First-principles data

* HfO₂ (hafnium oxide) (No. 29), Caᵢ migration, path: the lowest for long-range travel along one line, charge +2: HSE06 (remark: depends on the cell's size; a rival form or path lies close; not checked against measurements) pressure derivative of the migration barrier, dE_m/dP 6.1 Å3, biaxial strain sensitivity of the activation energy for migration, (001) plane, tension positive -201 meV/%, strain derivative of the migration barrier for uniaxial stress along [100] (tensile strain positive) -158 meV/%
* splitting of Al(CH₂CHCH₂)(CH₃)₂* into Al(CH₃)₂* + CH₂CHCH₂* on the mixed aluminum/iridium-terminated IrAl(110) surface: optB88-vdW//rev-vdW-DF2 (remark: the same calculation in rev-vdW-DF2 missed its lab check) forward activation barrier from the adsorbed reactant 0.47 eV, transition-state level on the energy profile, with the gas-phase reactant as zero -2.17 eV